Computed values

OFR2 gives tetragonal Cr$_{12}$GaSn$_2$ (I4/m) (remark: doubtful: it includes the strain energy of another functional's geometry) a formation energy from the elements of 0.17 eV per atom. GGA-PBEsol predicts that hexagonal ZrPdSn (P6$_3$/mmc) has a formation energy from the elements of -0.75 eV per atom. TM gives monoclinic Au$_2$AlGaGe$_2$Se$_8$ (C2) (remark: doubtful: it includes the strain energy of another functional's geometry) a formation energy from the elements of -0.31 eV per atom. r²SCAN predicts that tetragonal SrPtAs (I4$_1$md) has a formation energy from the elements of -1.17 eV per atom. vdW-DF-C09 predicts that hexagonal La$_3$CoAl$_3$Sn$_2$ (P-62m) (remark: doubtful: it includes the strain energy of another functional's geometry) has a formation energy from the elements of -0.58 eV per atom. MACE-MPA-0 (machine-learned potential) predicts that orthorhombic In$_2$GaAl$_2$B$_3$P$_8$ (P222) has a formation energy from the elements of -0.14 eV per atom. GGA-PBEsol gives monoclinic Hf$_5$Te$_4$Se$_4$ (C2/m) a formation energy from the elements of -1.04 eV per atom. DFT-LDA predicts that orthorhombic TaWMo$_4$RuIr (Pmm2) has a formation energy from the elements of -0.08 eV per atom.